Simulation summary

Task: estimate the TASK result for MgHg2Zn5S8 [P3m1, #156].
Answer: computed band gap 1.79 eV